Simulation summary

When hexagonal tungsten molybdenum chromium nitride (W₂MoCrN₄) [P6̄2m] is calculated with r²SCAN (remark: doubtful), the density is 12.26 g/cm³, the mean distance to the nearest neighbour is 2.117 Å, the lattice constant a is 4.871 Å and the lattice constant c is 11.30 Å. When RbNaPb2P2 [P3m1] is calculated with HSE06, the density is 5.339 g/cm³, the mean distance to the nearest neighbour is 2.849 Å, the lattice constant a is 4.124 Å, the lattice constant c is 12.35 Å and the mean distance from the P site to its first shell of neighbours is 2.792 Å. When monoclinic digallium tetrabromide [Cm] is calculated with r2SCAN+rVV10, the density is 3.925 g/cm³, the mean distance to the nearest neighbour is 2.460 Å, the lattice constant c is 6.305 Å, the β of the conventional cell is 126.3 ° and the mean distance from the Br site to its first shell of neighbours is 2.341 Å. When GaBr2 (phase not stated) is measured, the density is 3.46 g/cm³. We ran r²SCAN on monoclinic ordered Tl₂CTe₂.₅Se₀.₅ [C2] and found that its density is 6.705 g/cm³, its mean distance to the nearest neighbour is 2.464 Å, its lattice constant a is 11.76 Å, its lattice constant b is 7.249 Å, its lattice constant c is 9.973 Å and its β of the conventional cell is 114.8 °. When monoclinic ordered PbS₀.₆₂₅Se₀.₃₇₅ [C2/m] (C2/m order with 46% unlike pairs) is calculated with r²SCAN, the density is 7.700 g/cm³, the mean distance to the nearest neighbour is 3.000 Å, the lattice constant a is 18.65 Å, the lattice constant b is 4.279 Å, the lattice constant c is 14.19 Å and the β of the conventional cell is 128.5 °. We ran r²SCAN on monoclinic sodium aluminum iron oxide (Na₂AlFeO₄) [P2/m] and found that its density is 4.025 g/cm³, its mean distance to the nearest neighbour is 2.055 Å, its lattice constant a is 5.109 Å, its lattice constant b is 2.945 Å, its lattice constant c is 5.552 Å and its β of the conventional cell is 107.7 °. We ran r²SCAN on monoclinic lanthanum vanadium trioxide [C2/m] and found that its density is 6.576 g/cm³, its mean distance to the nearest neighbour is 2.073 Å, its lattice constant a is 9.603 Å, its lattice constant b is 5.493 Å, its lattice constant c is 5.609 Å and its β of the conventional cell is 125.7 °. We ran r2SCAN+D3(BJ) on trigonal MoSeTe [P3̄m1] and found that its density is 7.340 g/cm³, its mean distance to the nearest neighbour is 2.625 Å, its lattice constant a is 3.414 Å, its lattice constant c is 27.12 Å and its shortest distance from Mo to another atom is 2.552 Å. We ran rVV10 on C2H4As4 [Cc] and found that its density is 3.392 g/cm³, its mean distance to the nearest neighbour is 1.567 Å, its lattice constant a is 6.251 Å, its lattice constant b is 15.11 Å, its lattice constant c is 6.842 Å and its β of the conventional cell is 96.75 °. When AuIn5 [Cmmm] is calculated with r²SCAN, the density is 8.781 g/cm³, the mean distance to the nearest neighbour is 3.052 Å, the lattice constant a is 4.434 Å, the lattice constant b is 13.18 Å, the lattice constant c is 4.989 Å and the mean distance from the Au site to its 12 nearest neighbours is 3.216 Å. When CuGaSeTe [R3m] is calculated with rVV10, the density is 5.550 g/cm³, the mean distance to the nearest neighbour is 2.504 Å, the lattice constant a is 4.100 Å, the lattice constant c is 41.90 Å and the mean distance from the Cu site to its 4 nearest neighbours is 2.456 Å. When hexagonal Sc-Al-Ga compound ScAl₂Ga₆ [P6/mmm] is calculated with r²SCAN, the density is 5.517 g/cm³ and the lattice constant c is 3.030 Å.